Simulation summary

At the WC level, monoclinic Bi2VSbO8 (space group P2/c, No. 13) (superlattice with a 2 + 2 repeat) (remark: doubtful: it includes the strain energy of another functional's geometry) shows a formation energy of -1.58 eV per atom.
According to HSE06, cubic PtGeSe (space group P2_13, No. 198) has a formation energy of -0.67 eV per atom.
At the PBEsol level, orthorhombic molybdenum arsenide (MoAs2) (space group Cmc2_1, No. 36) shows a formation energy of -0.27 eV per atom.
At the SOGGA level, Na4SiGeO6 (space group Cm) (2 + 2 superlattice) shows a formation energy of -2.08 eV per atom.
At the r2SCAN level, tetragonal Ba-Mg-Au-Cd compound BaMg2AuCd (space group I4mm, No. 107) shows a formation energy of -0.43 eV per atom.
According to PBEsol, Cr3Mo3Ge2 (space group R-3) (2 + 2 superlattice) has a formation energy of -0.14 eV per atom.
At the PBEsol level, φ-AgIn2 (space group I4/mcm, No. 140) shows a formation energy of -0.05 eV per atom.
According to LAK, tetragonal Ti4CO2N (space group P4/mmm, No. 123) (superlattice with a 1 + 1 repeat) (remark: doubtful: it includes the strain energy of another functional's geometry) has a formation energy of -1.97 eV per atom.
According to optB88-vdW, hexagonal rubidium zinc arsenide (RbZnAs) (space group P6_3/mmc, No. 194) has a formation energy of -0.52 eV per atom.
According to rMS-RPBEl, orthorhombic Ag-Sn compound Ag5Sn (space group Cmmm, No. 65) (remark: doubtful: it includes the strain energy of another functional's geometry) has a formation energy of -0.03 eV per atom.
At the PET-OMat-S (machine-learned potential) level, rhombohedral strontium cobalt germanide (Sr2CoGe) (space group R3m, No. 160) shows a formation energy of -0.25 eV per atom.
At the PBEsol level, orthorhombic titanium germanide (Ti3Ge) (space group Cmcm, No. 63) shows a formation energy of -0.48 eV per atom.
At the r2SCAN level, tetragonal Sr2CdNBi (space group P4/mmm, No. 123) shows a formation energy of -0.72 eV per atom.
According to PBEsol, tetragonal La-Mg-Ag-Pb compound La4MgAgPb2 (space group P4/mmm, No. 123) (superlattice with a 3 + 3 repeat) has a formation energy of -0.41 eV per atom.
According to HSE06, monoclinic Ba2BiSbO6 (space group Cm, No. 8) (superlattice with a 2 + 2 repeat) has a formation energy of -2.04 eV per atom.
At the TM level, tetragonal Mg-Ta-Pt compound Mg2TaPt3 (space group P4/mmm, No. 123) (remark: doubtful: it includes the strain energy of another functional's geometry) shows a formation energy of -0.70 eV per atom.